Computed values

trigonal GeSi3C3Sn in P3m1 (uniaxial [0001] strain of -2%) was studied in HSE06, where its density of states N(E) averaged over approximately E_F ± 0.4 eV equals 0.075 states/eV per atom.
Within rVV10, orthorhombic Ir6NbTi5 in Immm (fixed Ti5NbCo6 cell) is found to have a density of states N(E) averaged over approximately E_F ± 0.4 eV of 0.540 states/eV per atom.
orthorhombic Al6NbTi in Cmme was studied in PBEsol, where its density of states N(E) averaged over approximately E_F ± 0.4 eV equals 0.313 states/eV per atom.
Ta7Pd6 in R-3m (on the lattice of Ta7Ag6) was studied in r2SCAN, where its density of states N(E) averaged over approximately E_F ± 0.4 eV equals 0.863 states/eV per atom.
Within rVV10, trigonal Al2InB5N8 in P3m1 (fixed GaAl2B5N8 cell) is found to have a density of states N(E) averaged over approximately E_F ± 0.4 eV of 0.219 states/eV per atom.
Within r²SCAN+SOC, rhombohedral Pt3PdSe8 in R-3 is found to have a density of states N(E) averaged over approximately E_F ± 0.4 eV of 0.606 states/eV per atom.
Within r²SCAN+rVV10, orthorhombic Al5LiIr6 in Cmmm (uniaxial [001] strain of +1.5%) is found to have a density of states N(E) averaged over approximately E_F ± 0.4 eV of 0.185 states/eV per atom.
orthorhombic RuMnLaP2 in F222 was studied in PBEsol, where its density of states N(E) averaged over approximately E_F ± 0.4 eV equals 0.602 states/eV per atom.
Pt2Ni3CoAl6 in Amm2 was studied in MS-B86bl, where its density of states N(E) averaged over approximately E_F ± 0.4 eV equals 0.402 states/eV per atom, its spin polarization near the Fermi level equals -7.60 % and its largest atomic spin magnetic moment equals 0.974 μ_B.
Within r²SCAN+D3(BJ), trigonal SnW2TaS8 in P3m1 (uniaxial [11-20] strain of +1%) is found to have a density of states N(E) averaged over approximately E_F ± 0.4 eV of 0.203 states/eV per atom, an E(ε) − E(0) of 1.093 meV atom⁻¹ and a stress along the uniaxial loading direction (positive for tension) of 1.883 GPa.
Within TPSS, cubic GaHf4S8 in F-43m is found to have a density of states N(E) averaged over approximately E_F ± 0.4 eV of 0.397 states/eV per atom.
Within N12, tetragonal AuZnNi8Lu2 in P-4m2 (fixed Sc2Ni8ZnAu cell) is found to have a density of states N(E) averaged over approximately E_F ± 0.4 eV of 0.839 states/eV per atom.